crystal  space group  case  method  remark  result
tetragonal tungsten disilicide (WSi2)  I4/mmm  migration of the Rh interstitial  r²SCAN  not checked against measurements  in-plane migration barrier, (001) plane 3.52 eV; Em (3D), upper bound 3.91 eV
diffusion of the pair of substitutional P and a vacancy on Ti sites in bulk C54 TiSi2  -  -  RPBE  not checked against measurements; the defect's lowest form includes an antisite, and might come apart; a path might leave an antisite behind  migration energy barrier 2.27 eV
diffusion of the pair of substitutional W and a vacancy on Al sites along the Σ3 (112)[1-10] symmetric tilt grain boundary in CsCl-type IrAl  -  -  PBEsol  not checked against measurements; may depend on the cell's width; a path might leave an antisite behind; not relaxed in its magnetic state  migration energy along [11-1] 4.24 eV
cubic rhodium aluminide (RhAl)  Pm-3m  vacancy-mediated migration of Si, on the Al sublattice, in a pair with one Al vacancy  RPBE on r2SCAN geometries  not checked against measurements; activation energies built on it missed their lab check  3D migration barrier 2.04 eV; peak energy of the highest impurity–vacancy exchange step, measured from the most strongly bound impurity–vacancy pair 1.52 eV
TaC  Fm-3m  Pd migration by the vacancy mechanism, on C's site, paired with a vacancy of C  RPBE on r2SCAN geometries  not checked against measurements; activation energies built on it missed their lab check  3D migration barrier 3.07 eV; peak energy of the highest impurity–vacancy exchange step, measured from the most strongly bound impurity–vacancy pair 2.57 eV
Ni  Fm-3m  Mn migration by the vacancy mechanism, path: the lowest for long-range travel, on Ni's site, paired with a vacancy of Ni  PBEsol  -  Em 1.18 eV
Mo2C  Pbcn  Cd migration by the vacancy mechanism, on Mo's site, paired with a vacancy of Mo, axes a < c < b  r²SCAN  not checked against measurements; activation energies built on it missed their lab check  3D migration barrier 3.15 eV; peak energy of the highest impurity–vacancy exchange step, measured from the most strongly bound impurity–vacancy pair 1.14 eV
hexagonal tantalum mononitride (TaN)  P-6m2  vacancy-mediated migration of Au, on the N sublattice, in a pair with one N vacancy  PBEsol on r2SCAN geometries  not checked against measurements; activation energies built on it missed their lab check  in-plane migration barrier, (001) plane 3.98 eV; Em (3D), upper bound 4.55 eV; peak energy of the highest impurity–vacancy exchange step, measured from the most strongly bound impurity–vacancy pair 1.59 eV